Computed values

- rhombohedral AgRuF₆ in R-3: GGA-PBE average volume per atom 17.1 Å³ per atom
- rhombohedral Sr₂CmTaO₆ in R3: r²SCAN average volume per atom 14.8 Å³ per atom